First-principles data

Formula, Symmetry, System, Functional, Remark, Result
Na2CsNbO4, I-42m, -3% biaxial strain in the (001) plane, r²SCAN, -, a 5.827 angstrom; lattice parameter c 8.226 angstrom; calculated density 3.992 g cm⁻³; ⟨d_NN⟩ 2.101 angstrom; shortest O–X distance (X in the first shell) 1.853 angstrom; longest center-to-vertex distance in the O coordination polyhedron 1.853 angstrom
KYSTe, No. 160, -, HSE06, -, calculated energy band gap 2.19 eV
Ag3PS4, I-42m, -, r²SCAN, -, electron effective mass 0.23 mₑ
VFeSb, P63/mmc, "+3% uniaxial strain along [1-100], other dimensions held", optB86b-vdW, doubtful, magnetization M 0.16 μB per atom